1. Hf₃LiS₆ in P3̄m1: rev-vdW-DF2 heat of formation -1.6 eV atom⁻¹
2. Y₅Si₄(100) slab in P2₁/c: r2SCAN surface energy 1.1 J/m²
3. AlFe₃Si₂ in P3̄m1: r2SCAN heat of formation -0.3 eV atom⁻¹
4. GaN₅O₁₄ in C2: HSE06 calculated smallest valence-to-conduction band separation at the same k-point 3.69 eV, calculated band gap with SOC 3.68 eV
5. Sn₄CoV in I422: r2SCAN largest local moment 1.64 μ_B, volume magnetization μ_0M 0.00 T, unsigned degree of spin polarisation at E_F 0.00 %, energetic preference for ferromagnetism over the lowest-lying alternative ordering -17 meV per magnetic atom
6. Sc4Mg3Cu in P4/mmm: r2SCAN mean formation energy of a set of vacancies 1.58 eV
7. BeRu₂Ge in Fm3̄m: r2SCAN V/N 12 A^3/atom
8. ZnCoSc₂(102) slab in P4/mmm: r2SCAN E_vac − E_F 3.7 eV
9. ZrIn₂Se₃(100) slab in P2₁/m: the study of adsorption in HSE06+D4 (starting from r2SCAN+rVV10's structures) energy change on sulfur adsorption using the HSE06 hybrid functional with Grimme's D4 dispersion 0.04 eV
10. β-strontium orthosilicate: G0W0@r2SCAN (with r2SCAN's spin-orbit coupling added) calculated lowest direct energy gap at the G0W0 level including spin–orbit interaction 7.63 eV, calculated G₀W₀+SOC gap difference E_g(direct) − E_g(fundamental) 0.03 eV
11. garnet W₂Nd₃Li₃O₁₂: r2SCAN shear elastic modulus 74 GPa, modulus of elasticity 188 GPa
12. SnHf₃O₈ in P2: r2SCAN V/N 12 A^3/atom